1. amorphous phase of InGaZnO4 (3 K/ps quench), H atom (neighbours Zn at 1.74 Å (which has 3 O), In at 2.07 Å (4 O), In at 2.09 Å (5 O); nearest O at 2.66 and 2.77 Å) at an O vacancy holding one H (charge +1; as H on metal; the missing O was bonded to 2 In and 1 Zn; nearest metals Zn at 1.8 Å, In at 2.1 Å, In at 2.1 Å, Ga at 3.3 Å and Zn at 3.5 Å): HSE06 on r2SCAN geometries (remark: such values missed their lab check, which had only other elements; a learned potential made the glass; the sign means little, as η is near 1) electric quadrupole coupling constant C_Q of the ²H nucleus -0.039 MHz, asymmetry parameter η of the electric field gradient tensor 0.96